Q: What does r²SCAN give for an In atom (with a share of the trapped electrons; neighbours O at 2.06, 2.14 and 2.17 Å; nearest metal In at 2.84 Å; 1.57 Å from the defect) at an O vacancy holding one H (charge -1; as H on metal; the missing O was bonded to 2 In and 1 Zn; nearest metals In at 1.6 Å, In at 1.8 Å, Zn at 2.2 Å, Zn at 2.6 Å and In at 3.4 Å) in amorphous InGaZnO4 with a low mass density of 5.24 g cm⁻³ (remark: a learned potential made the glass; metals trap two of the electrons, and in HSE06 such forms are almost never as stable as charge +1)?
A: The gain of s electrons in the atom's sphere (relative to the same atom without the defect) is 0.14.